First-principles data

We ran DFT (PBEsol) on Hf₄Co (Ibam) and found that its lattice constant a is 5.823 Å, its cell length b is 12.85 Å, its lattice parameter c is 5.170 Å, its ρ is 13.27 g cm⁻³ and its avg. NN distance r_NN is 2.649 Å.
When In₆N₄PAs (P3m1) (at 4 GPa) is calculated with r2SCAN meta-GGA, the relative change in volume ΔV/V_0 is -3.692 %.